When the (110) surface of Y5P4S (I4/m) (12.5 Å film) is calculated with HISS, the E_vac − EF is 3.2 eV.

We ran MS-PBEl on the (11-20) C2NTaZr2 surface (P3m1) (9.7 Å film) and found that its E_vac − EF is 2.9 eV.